| compound | symmetry | case | functional | maximum first-shell Fe–neighbour separation r$_{max}$ [Å] | out-of-plane strain normal to (100) [%] |
|---|---|---|---|---|---|
| Fe$_3$Co$_2$ | Fmmm | (100) biaxial strain, ε = -1% | DFT (PBEsol) | 2.431 | 1.323 |